Simulation summary

When ordered Sn0.25Si0.75S2 (C2) is calculated with PBE, the density is 2.548 g/cm³, the mean distance to the nearest neighbour is 2.174 Å, the lattice constant a is 8.165 Å, the lattice constant b is 8.930 Å, the lattice constant c is 8.214 Å and the β of the conventional cell is 90.11 °.
When C3 N3 Nb8 (C222) is calculated with LDA, the density is 8.218 g/cm³, the mean distance to the nearest neighbour is 2.142 Å, the lattice constant a is 6.178 Å, the lattice constant b is 8.695 Å, the lattice constant c is 6.180 Å and the mean distance from N to its 6 nearest neighbours is 2.169 Å.
When Br4 Cl4 Ta1 Y1 (P2) is calculated with PBE+D3(BJ), the density is 3.973 g/cm³, the mean distance to the nearest neighbour is 2.469 Å, the lattice constant a is 6.376 Å, the lattice constant b is 7.679 Å, the lattice constant c is 6.401 Å and the β of the conventional cell is 102.8 °.
When Pb1 S4 Sn3 (Pm-3m) is calculated with PBE, the density is 5.619 g/cm³, the mean distance to the nearest neighbour is 2.945 Å, the lattice constant a is 5.890 Å, the mean distance from Pb to its 6 nearest neighbours is 2.945 Å and the mean distance from Sn to its 6 nearest neighbours is 2.945 Å.
When Al2InGa3As6 (Cm) is calculated with PBEsol, the density is 4.859 g/cm³, the mean distance to the nearest neighbour is 2.462 Å, the lattice constant a is 7.019 Å, the lattice constant b is 12.16 Å, the lattice constant c is 7.027 Å and the β of the conventional cell is 109.4 °.
We ran PBE+D3(BJ) on Te5Se (C2) and found that its density is 6.447 g/cm³, its mean distance to the nearest neighbour is 2.806 Å, its lattice constant a is 13.75 Å, its lattice constant b is 4.304 Å, its lattice constant c is 7.361 Å and its β of the conventional cell is 122.0 °.
When ordered Hf0.5Zr0.5TaO4 (I-4) is calculated with PBEsol, the density is 9.751 g/cm³, the mean distance to the nearest neighbour is 2.008 Å, the lattice constant a is 5.042 Å, the lattice constant c is 10.18 Å, the mean distance from Zr to its 4 nearest neighbours is 2.131 Å and the mean distance from Ta to its 4 nearest neighbours is 1.985 Å.
When L10 AgAu (P4/mmm) is calculated with PBE, the density is 14.24 g/cm³, the mean distance to the nearest neighbour is 2.908 Å, the mean distance from Au to its 12 nearest neighbours is 2.929 Å and the mean distance from Ag to its 12 nearest neighbours is 2.929 Å.
We ran LDA on Ga5AlSb6 (Pm) and found that its density is 5.480 g/cm³, its mean distance to the nearest neighbour is 2.622 Å, its lattice constant a is 7.417 Å, its lattice constant b is 4.306 Å, its lattice constant c is 10.49 Å and its β of the conventional cell is 90.16 °.
When Se8 Ta2 Ti1 V1 (C2/m) is calculated with PBEsol, the density is 7.346 g/cm³, the mean distance to the nearest neighbour is 2.506 Å, the lattice constant a is 11.25 Å, the lattice constant b is 6.862 Å, the lattice constant c is 6.398 Å and the β of the conventional cell is 90.68 °.
When ordered PdPtGe0.5Si1.5 (Pm) is calculated with PBE, the density is 10.12 g/cm³, the mean distance to the nearest neighbour is 2.456 Å, the lattice constant a is 5.675 Å, the lattice constant b is 3.589 Å, the lattice constant c is 6.124 Å and the β of the conventional cell is 90.33 °.
When HfZrW2N4O4 (Cm) is calculated with PBEsol, the density is 7.618 g/cm³, the mean distance to the nearest neighbour is 1.936 Å, the lattice constant a is 13.12 Å, the lattice constant b is 3.896 Å, the lattice constant c is 6.757 Å and the β of the conventional cell is 107.1 °.
We ran PBEsol on Sn4S6TeSe (R3m) and found that its density is 4.884 g/cm³, its mean distance to the nearest neighbour is 2.616 Å, its lattice constant a is 7.595 Å, its lattice constant c is 17.84 Å, its mean distance from Se to its 3 nearest neighbours is 2.710 Å and its mean distance from Te to its 3 nearest neighbours is 2.881 Å.
When LaLuRh6B4 (P6/mmm) is calculated with r2SCAN, the density is 10.15 g/cm³, the mean distance to the nearest neighbour is 2.350 Å, the lattice constant a is 5.400 Å, the lattice constant c is 6.311 Å, the mean distance from La to its 20 nearest neighbours is 3.142 Å and the mean distance from Lu to its 20 nearest neighbours is 3.113 Å.
When Ge2BiSb3Te2Se6 (Cm) is calculated with PBEsol, the density is 6.121 g/cm³, the mean distance to the nearest neighbour is 2.685 Å, the lattice constant a is 12.79 Å, the lattice constant b is 5.816 Å, the lattice constant c is 11.51 Å and the β of the conventional cell is 113.4 °.
When Cd3HgSe4 (Pc) is calculated with r2SCAN, the density is 6.083 g/cm³, the mean distance to the nearest neighbour is 2.660 Å, the lattice constant a is 7.105 Å, the lattice constant b is 8.703 Å, the lattice constant c is 7.538 Å and the β of the conventional cell is 90.01 °.